formula, symmetry, functional, result
K2PtO4, I4/mmm, HSE, calculated band gap 1.03 eV
triclinic RuBaI6, "P-1, #2", r²SCAN, magnetic moment 0.00 μB/atom
Fe3Ga5O12, P-6m2, r²SCAN, modulus of rigidity 71 GPa; tensile modulus 191 GPa
cubic ReBaO3(110) surface, "Pm-3m, #221", r²SCAN, surface formation energy 1.41 J m-2
triclinic WIrAg2O6, "P-1, #2", r²SCAN, heat of formation -1.20 eV atom⁻¹
monoclinic InHg6AgSi4O4F24, "C2, #5", HSE, calculated band gap 1.08 eV
monoclinic GaInNi2O5, "P2_1/m, #11", r2SCAN+U, calculated band gap 0.80 eV
orthorhombic Pd3BaSi5, "Amm2, #38", r²SCAN, heat of formation -0.34 eV atom⁻¹